Simulation summary

Formula; Symmetry; Case; Method; Result
Fe3N; P6322; S substituting for N, 1 in 6; PBEsol; "cell length a 4.648 Å; c-axis lattice parameter 4.311 Å; average bond length at the dopant site (6 nearest neighbors) 2.103 Å; volume change per atom 4.261 %"
RuO2; P42/mnm; neutral O_i defect, 24 atoms per supercell; PBEsol; density of states within about 0.4 eV of the Fermi energy 0.625 states/eV per atom